Simulation summary

PBE0-D3(BJ)/SMD//B3LYP-D4 with 12 explicit outer waters predicts that the formation of [Pd(C₃H₄N₂)(OH)(H₂O)₂]⁺ from [Pd(H₂O)₄]²⁺ and C₃H₃N₂⁻ with release of H₂O in aqueous solution (ligand, in any protonation state: pyrazole) (remark: the same calculation in ωB97M-V/SMD missed its lab check; the method's mean absolute error on like measurements is 2.2 log units; a structure keeps a stray imaginary mode) has a log10 of the stability constant at 25 °C of 20.2.

DFT (PBEsol) gives Al-substituted polar orthorhombic Hf₀.₅Zr₀.₅O₂ with Al on 12.5% of cation sites and 3.12% of the O sites vacant to compensate it ((001) film at 0% biaxial strain, one quasi-random Hf14Zr14Al4O62 cell, single domain, axis 1 the long one and 3 along the polarization as counted from fluorite) (remark: not checked against measurements; the polar phase is strongly distorted; a more distorted form of the stress-free polar phase is lower; linear only in small strains) a second-order elastic constant C11 of 302 GPa, a second-order elastic constant C22 of 338 GPa, a second-order elastic constant C33 of 308 GPa, a second-order elastic constant C23 of 89 GPa, a second-order elastic constant C13 of 104 GPa and a second-order elastic constant C12 of 128 GPa.

ωB97M-V/SMD//B3LYP-D4 with no outer waters gives aqueous [Pd(NO3)(H2O)3]⁺ (square planar, singlet, ligand bound by 1 O; ligand, in any protonation state: nitrate) an intrinsic atomic orbital partial charge on palladium of 1.07 e, a sum of IAO partial charges over the atoms of the NO₃ ligand of -0.69 e, an average IAO charge per water ligand of 0.20 e and an IAO charge on the most positive H of 0.455 e.

r²SCAN+rVV10//rev-vdW-DF2 gives the surface reaction AlH₂_ads → AlH_ads + H_ads on single-crystal Mo(110) (remark: this method puts whole depositions too far uphill) a reaction energy at infinite separation of the adsorbed species of -0.23 eV.

B2GP-PLYP-D3(BJ)//ωB97X-D3(BJ) predicts that the gas-phase ion-pair formation e⁻ + Si(O)Me2 → SiMe2⁺ + O⁻ + e⁻ (remark: not checked against measurements) has a thermodynamic energy threshold E_thr at 0 K of 12.87 eV.

DFT (r2SCAN) predicts that H at the (21-31) twin boundary in hcp Ru (interstitial, 3.21 solute atoms per nm²) has a nearest-neighbour H–Ru spacing (minimum) of 1.88 Å, a Bader-analysis charge state of the hydrogen solute (negative = electrons gained) of -0.21 e and a dilation normal to the GB plane relative to the clean GB of 0.06 Å.

r²SCAN-D4//ωB97X-D3(BJ) gives the dissociative attachment process e + ZrBr₂ → Br + ZrBr⁻ in the gas phase (remark: not checked against measurements) a thermodynamic energy threshold E_thr at 0 K of 3.71 eV.

LAK with a full core hole on r²SCAN geometries gives an O atom (neighbours Ga at 1.80 Å (which has 4 O), Zn at 1.99 Å (4 O), In at 2.16 Å (6 O)) in amorphous InGaZnO₄ quenched at 3 K/ps (defect-free, quenched sample 2, 1 eV broadening, energy scale calibrated to ZnO's measured peak) (remark: not checked against measurements; a learned potential made the glass) a maximum cross-section σ_max of the 1st of 3 O K-edge absorption peaks of 1.13 Mb, a σ_abs at O K-edge peak 2 of 3 of 0.80 Mb and an O K-edge absorption cross section at the 3rd of 3 peaks of 0.41 Mb.